Computed values

| formula | symmetry | functional | remark | ω_max(Γ) [cm^-1] |
|---|---|---|---|---|
| ordered CdS0.5Se0.5 | P3m1, trigonal | DFT (LDA) | without LO-TO splitting | 273 |
| tantalum monoboride | Fm-3m, cubic | SevenNet-l3i5 (machine-learned potential) | without LO-TO splitting | 556 |